{"compound": "CuPt2O3", "space_group": "Ama2, orthorhombic", "method": "r2SCAN", "bulk modulus [GPa]": 189}